First-principles data

H at an interstitial site near the interface between (1-100)-oriented 4H-SiC and its SiO2 overlayer (0.1 Å into the 4H-SiC from interface 1, bonded to 1 O at charge +1, bonded to 1 O at charge -1) was studied in HSE (remark: one site in one model; the H stays a proton, with its electrons on the stack's own atoms; its depth differs with its charge), where its M_tot (spin) for charge state -1 equals 0.00 Bohr magnetons, its length of the shortest bond formed by the H atom, with O, charge state -1 equals 0.976 Å and its IAO-based partial atomic charge on H at total charge -1 equals 0.39 e.